Within hybrid DFT (HSE06), F on N's site with added H near the interface of SiO2 on the polar faces of GaN (depth 3.2 Å in the GaN, Ga-polar (0001) face against SiO$_2$, interface 1) (remark: one site in one model; a metastable level; an unsure charge correction; its depth differs with its charge; this method missed its lab check) is found to have a +3/+2 trap level above the GaN valence band edge of 2.93 eV.